Calculated properties

Y2ZrIr2In3 (space group Amm2) by r²SCAN -> reflectivity (450 nm) 51 %, reflectivity (550 nm) 55 %, reflectivity (633 nm) 56 %, reflectivity (650 nm) 56 %
La₂Ag₃ZnIn₄ (space group P4̄m2) by r²SCAN -> reflectivity (450 nm) 46 %, reflectivity (550 nm) 50 %, reflectivity (633 nm) 57 %, reflectivity (650 nm) 57 %
rocksalt ZrN (space group Fm3̄m) by r²SCAN -> reflectivity (450 nm) 82 %, reflectivity (550 nm) 93 %, reflectivity (633 nm) 95 %, reflectivity (650 nm) 96 %
Ti4Mo5 (space group C2/m) by r²SCAN -> reflectivity (450 nm) 56 %, reflectivity (550 nm) 57 %, reflectivity (633 nm) 60 %, reflectivity (650 nm) 60 %
BaPdPtAl₅ (space group Imm2) by r²SCAN -> reflectivity (450 nm) 51 %, reflectivity (550 nm) 50 %, reflectivity (633 nm) 58 %, reflectivity (650 nm) 60 %
ScMgNiIr (space group F4̄3m) by r²SCAN -> reflectivity (450 nm) 38 %, reflectivity (550 nm) 49 %, reflectivity (633 nm) 64 %, reflectivity (650 nm) 66 %
CrRh2Ir5 (space group I4/mmm) by r²SCAN -> reflectivity (450 nm) 71 %, reflectivity (550 nm) 73 %, reflectivity (633 nm) 74 %, reflectivity (650 nm) 74 %
YSc₂Pd₂ (space group P4/mbm) by r²SCAN -> reflectivity (450 nm) 42 %, reflectivity (550 nm) 50 %, reflectivity (633 nm) 54 %, reflectivity (650 nm) 56 %
V₂GaN (space group R3̄m) by r²SCAN -> reflectivity (450 nm) 50 %, reflectivity (550 nm) 50 %, reflectivity (633 nm) 57 %, reflectivity (650 nm) 57 %
Zr₄RhPt (space group I422) by r²SCAN -> reflectivity (450 nm) 52 %, reflectivity (550 nm) 58 %, reflectivity (633 nm) 59 %, reflectivity (650 nm) 59 %
1T-PdS2 (space group P-3m1) by r2SCAN+rVV10 -> reflectivity (450 nm) 63 %, reflectivity (550 nm) 58 %, reflectivity (633 nm) 56 %, reflectivity (650 nm) 55 %
D03 YMg₃ by r²SCAN -> reflectivity (450 nm) 52 %, reflectivity (550 nm) 62 %, reflectivity (633 nm) 56 %, reflectivity (650 nm) 55 %
YScZnGa (space group F4̄3m) by r²SCAN -> reflectivity (450 nm) 50 %, reflectivity (550 nm) 55 %, reflectivity (633 nm) 56 %, reflectivity (650 nm) 56 %
Ca3Zn2In3 (space group Cmcm) by r²SCAN -> reflectivity (450 nm) 51 %, reflectivity (550 nm) 61 %, reflectivity (633 nm) 63 %, reflectivity (650 nm) 64 %
LaScAu₂Ga₂ (space group P3̄m1) by r²SCAN -> reflectivity (450 nm) 51 %, reflectivity (550 nm) 49 %, reflectivity (633 nm) 49 %, reflectivity (650 nm) 48 %
Pd₁₂AgAl₃ (space group P4/mmm) by r²SCAN -> reflectivity (450 nm) 58 %, reflectivity (550 nm) 63 %, reflectivity (633 nm) 64 %, reflectivity (650 nm) 64 %
HfRh₅Zn₂ (space group I4/mmm) by r²SCAN -> reflectivity (450 nm) 59 %, reflectivity (550 nm) 66 %, reflectivity (633 nm) 62 %, reflectivity (650 nm) 62 %
La₅Sb₂NSe (space group P4/mmm) by r2SCAN+rVV10 -> reflectivity (450 nm) 31 %, reflectivity (550 nm) 27 %, reflectivity (633 nm) 25 %, reflectivity (650 nm) 24 %
Mg₈InBi₆ (space group R3̄) by r2SCAN+rVV10 -> reflectivity (450 nm) 57 %, reflectivity (550 nm) 52 %, reflectivity (633 nm) 45 %, reflectivity (650 nm) 45 %
BaCa₂Rh (space group Cmcm) by r²SCAN -> reflectivity (450 nm) 51 %, reflectivity (550 nm) 52 %, reflectivity (633 nm) 53 %, reflectivity (650 nm) 53 %
BiIn₂Se₄ (space group Imma) by r2SCAN+rVV10 -> reflectivity (450 nm) 37 %, reflectivity (550 nm) 33 %, reflectivity (633 nm) 30 %, reflectivity (650 nm) 29 %
DyRh₂Ge₂ (space group I4/mmm) by r²SCAN -> reflectivity (450 nm) 44 %, reflectivity (550 nm) 50 %, reflectivity (633 nm) 53 %, reflectivity (650 nm) 54 %
Zr₂Mo₃Si₄ (space group P2₁/c) by r²SCAN -> reflectivity (450 nm) 45 %, reflectivity (550 nm) 49 %, reflectivity (633 nm) 54 %, reflectivity (650 nm) 55 %
Y₃MgC₃ (space group Pmma) by r2SCAN+rVV10 -> reflectivity (450 nm) 36 %, reflectivity (550 nm) 31 %, reflectivity (633 nm) 35 %, reflectivity (650 nm) 37 %